DFT results

r²SCAN gives the orthorhombic MoFe$_2$B$_4$ (011) surface (space group Immm, orthorhombic) (outermost layer half a layer of Mo, subsurface Fe) a tensile surface stress averaged over directions of -0.7 N/m.
r²SCAN+rVV10 gives the monoclinic SbSe$_2$ (001) surface (space group C2/m, monoclinic) (outermost layer Se, subsurface Sb, from the bulk band edges) an electron affinity of 4.05 eV.